First-principles data

Formula & Symmetry & Functional & DOS(E_F) [per eV per atom] \\
\hline
ScCoIn₅ & P4/mmm & r²SCAN & 0.36 \\